Simulation summary

Q: What does PBE give for the (001) facet of fcc platinum (7.9 Å thick)?
A: The work function φ is 5.67 eV.
When Pt (Fm-3m) is measured, the work function is 5.32 eV (effective work function).